Calculated properties

With r2SCAN on r2SCAN+rVV10 geometries, we obtain for a Ni atom (in C10H9Ni; bonded to 4 C, and to 4 Mo of the surface) of reacted NiCp2 (split into C10H9Ni (on Mo) and H (on Mo)) on bare Mo(110) (coverage 0.89 per nm²) (remark: other products may be lower) a Bader atomic charge q(Ni) in the electronic ground state of -0.02 e, a final-state partial charge on Ni from Bader analysis, including the charge of the core hole of 0.13 e and a screening electrons gained by the adsorbate with the core hole (Bader count, which overstates charge transfer) of 0.85.
With DFT-r2SCAN, we obtain for amorphous HfAl2O5 with one added Ni atom (q = +2, average of the lowest-energy sites of the cells) (remark: a learned potential made the glass) a net Bader charge of Ni of 1.24 e and a total spin moment of the cell of 2 Bohr magnetons.
With DFT-r2SCAN, we obtain for Ni migration by the vacancy mechanism in VN in P-6m2 (on V's site, paired with a vacancy of V) a Bader charge on Ni at the saddle point of 0.59 e, a magnetic moment of Ni at the transition state of 0.6 Bohr magnetons, a transition-state relaxation volume of 0.6 Å³, a minimum Ni-N distance at the transition state of 1.95 Å and a minimum Ni-V distance at the transition state of 2.35 Å.
Calculations on an extra Ni atom in organosilicate glass (SiCOH) with CH2 as a quarter of its bridges (charge -1, mean over cells' lowest sites) with DFT-r2SCAN (remark: the glass is a bond-switching model) yield a net Bader charge of Ni of 0.35 e and a total spin moment of the cell of 1 Bohr magnetons.
Calculations on a surface Ni atom (bonded to 4 Si, and to Cl of the adsorbate; 0.1 Å above the adsorbate-free surface's top heavy atom) beside intact adsorbed WCl5 on bare NiSi (010) substrate (Pnma axes, b < a, c) (surface coverage 0.89 nm⁻²) with r2SCAN on r2SCAN+rVV10 geometries (remark: the thin slab distorts; the surface is metastable, as it has a lower form; at best metastable, as a reacted form is lower) yield a Bader atomic charge q(Ni) in the electronic ground state of -0.32 e and a final-state partial charge on Ni from Bader analysis, including the charge of the core hole of 0.05 e.
Calculations on amorphous Al3O3N with one added Ni atom (q = +3, average of the lowest-energy sites of the cells) with DFT-r2SCAN (remark: a learned potential made the glass) yield a net Bader charge of Ni of 1.23 e and a total spin moment of the cell of 2 Bohr magnetons.
With DFT-r2SCAN, we obtain for an extra Ni atom in organosilicate low-k glass (SiCOH) with one methyl group bonded to each Si (q = +2, average of the lowest-energy sites of the cells) (remark: the glass is a bond-switching model) a net Bader charge of Ni of 1.35 e and a total spin moment of the cell of 2 Bohr magnetons.
Calculations on Ni_Mo in hexagonal MoP in #187 with DFT-r2SCAN yield a Ni Bader charge of 0.26 e, a magnetic moment on the Ni atom of 0 Bohr magnetons, a relaxation volume of -1.8 Å³, a nearest Ni–P separation of 2.27 Å and a nearest Ni–Mo separation of 2.91 Å.
With DFT-r2SCAN, we obtain for an extra Ni in BPSG doped at 3 B and 2 P per 14 Si (q = +1, cell-to-cell mean) (remark: the glass is a bond-switching model) a Ni Bader charge, initial configuration of migration of 0.79 e, a total spin magnetic moment at the initial NEB endpoint of 1 Bohr magnetons, a Ni nearest-neighbor distance before migration of 1.91 Å and a lattice strain energy of the amorphous network before the migration jump of 0.51 eV.
Calculations on a surface Ni atom (bonded to 9 Ni, and to Cl of the adsorbate; level with the adsorbate-free surface's top heavy atom; one of 3 alike) beside the adsorbed product of the step MoO2Cl2 → MoO2Cl* + Cl* on bare Ni(111) slab (surface coverage 1.20 nm⁻²) with r2SCAN on r2SCAN+rVV10 geometries (remark: the product may have lower forms) yield a Bader atomic charge q(Ni) in the electronic ground state of 0.12 e, a final-state partial charge on Ni from Bader analysis, including the charge of the core hole of 0.25 e, a m_spin at the Ni site (ground state) of 0.75 Bohr magnetons, a Ni local magnetic moment (spin part, with core hole) of -0.04 Bohr magnetons and a range of initial-state Ni 2p3/2 core-level shifts among like atoms (max − min) of 0.10 eV.